1. FeB-type MnB, neutral manganese monovacancy (V$_\text{Mn}$), Mn-rich regime: r²SCAN ΔE$_{f}$ 2.96 eV
2. hexagonal GaNi$_{2}$ (space group P6$_{3}$/mmc), neutral nickel monovacancy (V$_\text{Ni}$), 2c site (1/3, 2/3, 0.25), Ni-rich conditions: r²SCAN (remark: Another defect let the crystal relax to a form that is 6 meV per atom lower, so the crystal may be unstable, though in a metal so small a gain may come from the sampling of k-points) ΔE$_{f}$ -0.07 eV
3. monoclinic Mg$_{2}$Sr$_{11}$Si$_{10}$ (space group C2/m), neutral silicon monovacancy (V$_\text{Si}$), Si-rich chemical potentials, position 4i, (x, y, z) = (0.24, 0, 0.25): r²SCAN ΔE$_{f}$ 1.87 eV
4. layered perovskite Sr2RuO4 (space group I4/mmm), neutral O vacancy, site 4c at 0 0.5 0, O-rich: r²SCAN ΔE$_{f}$ 3.72 eV
5. Sm3Ir2Si2 (space group Cmcm), neutral Sm vacancy, site 8f at 0 0.27 0.6, Sm-rich: r²SCAN ΔE$_{f}$ 3.34 eV
6. kiddcreekite (WSnCu$_{6}$S$_{8}$), neutral copper monovacancy (V$_\text{Cu}$), Cu-rich regime: r²SCAN ΔE$_{f}$ 0.92 eV
7. orthorhombic Mn$_{7}$C$_{3}$ (space group Pnma), neutral manganese monovacancy (V$_\text{Mn}$), under manganese-rich conditions, 8d position at fractional coordinates 0.25, 0.56, 0.02: r²SCAN ΔE$_{f}$ 1.17 eV
8. orthorhombic AgMg$_{2}$Sr (space group Cmcm), neutral strontium monovacancy (V$_\text{Sr}$), Sr-rich regime: r²SCAN ΔE$_{f}$ 2.16 eV